Simulation summary

According to DFT (r2SCAN), LiMnF4 (space group P21/c) has a magnetic moment per atom of 0.00 μB/atom.
At the vdW-DF3-opt2 level, KBaSb (space group P63/mmc) shows a magnetic moment per atom of 0.00 μB/atom.
According to DFT (r2SCAN), KLi4Br5 (space group I-4) has a magnetic moment per atom of 0.00 μB/atom.
According to HSEsol, KCaBi (space group P4/nmm) has a magnetic moment per atom of 0.00 μB/atom.
According to DFT-PBE, CeTcSi2 (space group P-1) has a magnetic moment per atom of 0.08 μB/atom.
At the DFT-PBE level, Ti3Os2Cu4 (space group I4/mmm) shows a magnetic moment per atom of 0.00 μB/atom.
According to DFT (r2SCAN), Zr5Ir3B (space group P63/mcm) has a magnetic moment per atom of 0.00 μB/atom.
According to DFT-PBE, CsCaYCl6 (space group P312) has a magnetic moment per atom of 0.00 μB/atom.
According to r2SCAN+rVV10, Tl3AgCr4O14 (space group C2/c) has a magnetic moment per atom of 0.00 μB/atom.
At the hybrid DFT (HSE06) level, portlandite (hydrated lime) shows a magnetic moment per atom of 0.00 μB/atom.
According to DFT (r2SCAN), Fe2CoRhN (space group P4/mmm) has a magnetic moment per atom of 1.70 μB/atom.
At the DFT (r2SCAN) level, beta-Li3N (space group P63/mmc) shows a magnetic moment per atom of 0.00 μB/atom.
According to r2SCAN+rVV10, CdAu2SiTe4 (space group I-4) has a magnetic moment per atom of 0.00 μB/atom.
According to r2SCAN+rVV10, Rb2CrBr2Cl2 (space group Cmce) (remark: the magnetic order is undecided) has a magnetic moment per atom of 0.57 μB/atom.
At the hybrid DFT (HSE06) level, zabuyelite (dilithium carbonate) shows a magnetic moment per atom of 0.00 μB/atom.
At the r2SCAN+U level, K2VF4 (space group I4/mmm) shows a magnetic moment per atom of 0.00 μB/atom.
At the r2SCAN+rVV10 level, CsCaMgCl5 (space group C2/c) shows a magnetic moment per atom of 0.00 μB/atom.
According to r2SCAN+U+rVV10, MnWBr4 (space group P1) has a magnetic moment per atom of 0.00 μB/atom.
According to DFT (r2SCAN), NaLiCr2F6 (space group Pc) has a magnetic moment per atom of 0.00 μB/atom.
At the r2SCAN+rVV10 level, Cu2Cd3Se4 (space group P-4m2) shows a magnetic moment per atom of 0.00 μB/atom.
According to DFT (r2SCAN), LaBiTe (space group Pnma) has a magnetic moment per atom of 0.00 μB/atom.
At the DFT-PBE level, CrPdAs (space group P-62m) shows a magnetic moment per atom of 1.06 μB/atom.
At the DFT (r2SCAN) level, PaRu2In (space group Fm-3m) shows a magnetic moment per atom of 0.00 μB/atom.
According to r2SCAN+rVV10, Ga3SbTe3 (space group Cm) has a magnetic moment per atom of 0.00 μB/atom.
According to DFT (r2SCAN), Rb3AuO (rubidium auride oxide) (space group Cmcm) has a magnetic moment per atom of 0.00 μB/atom.
According to r2SCAN+rVV10, Na2PbCl6 (sodium hexachloroplumbate(IV)) (space group P21/c) has a magnetic moment per atom of 0.00 μB/atom.
At the DFT-PBE level, MgZr (space group P-6m2) shows a magnetic moment per atom of 0.00 μB/atom.
At the DFT (r2SCAN) level, V3Te2 (space group I4/mmm) (remark: the magnetic order is undecided) shows a magnetic moment per atom of 0.32 μB/atom.
At the DFT (r2SCAN) level, Ag2MgGeS4 (space group I-42m) shows a magnetic moment per atom of 0.00 μB/atom.
According to r2SCAN+D4, Ir2TeI4 (space group P-1) has a magnetic moment per atom of 0.00 μB/atom.
At the r2SCAN+rVV10 level, KTl3Cl4 (space group P4/mmm) shows a magnetic moment per atom of 0.00 μB/atom.
According to r2SCANh, LiCuMgS2 (space group P3m1) has a magnetic moment per atom of 0.00 μB/atom.